Within rev-vdW-DF2, Si(nPr)Cl3 adsorbed on Mo(110), with half a layer of O in threefold hollows (2×1) (coverage 0.89 per nm², intact) (remark: not checked against measurements; at best metastable, as a reacted form is lower in r2SCAN+rVV10) is found to have a binding energy to the surface (negative if bound) of -0.70 eV.